DFT results

According to SevenNet-0 (machine-learned potential), WMoRuO9 (space group P4mm) has a lowest zone-center optical phonon frequency (negative if imaginary) of -191.9 cm-1.